Calculated properties

When a neutral vacant In site (next to 6 As) in In3As2Sb (P-3m1) (24-atom supercell, elemental reference states) is calculated with PET-MAD-S 1.6 (machine-learned potential) (remark: doubtful), the defect formation enthalpy ΔHf is 1.61 eV.

When K2MgZrSe2S2 (P2/m) is calculated with DFT (LDA) (remark: doubtful: it includes the strain energy of another functional's geometry), the formation enthalpy is -1.48 eV/atom.

When the (110) Sc2Cu2Sn surface (Cmmm) (slab thickness = 15.8 Å) is calculated with HISS, the mean density of states in a window of roughly ±0.2 eV centred on EF is 0.527 states/eV per atom.

We ran hybrid DFT (HSE06) on Ge substituting for Ga in Ti10Ga6C (P-31m) (1 in 18) and found that its mean density of states in a window of roughly ±0.4 eV centred on EF is 0.592 states/eV per atom.

We ran SCAN+rVV10 on Pd9Sn2Bi (P4/mmm) and found that its mean density of states in a window of roughly ±0.4 eV centred on EF is 0.354 states/eV per atom.

When Pd2AgCu3 (P4/mmm) is calculated with DFT (PBEsol), the wavenumber of the lowest-lying optical phonon at the Brillouin zone centre (negative if imaginary) is 106.4 1/cm.

When a neutral interstitial H atom in BaPdSn (P213) (24-atom supercell, elemental reference states) is calculated with DFT (r2SCAN), the defect formation enthalpy ΔHf is -0.10 eV.

When Y on the Zr site in Zr3Ta2Ge3 (P63/mcm) (sublattice concentration 1/12) is calculated with MACE-MPA-0 (machine-learned potential), the substitution energy is 0.39 eV.